DFT results

Al$_2$AgNaS$_4$ (space group I$\bar{4}$, #82) by vdW-DF3-opt2 → volume 21.9 Å³ per atom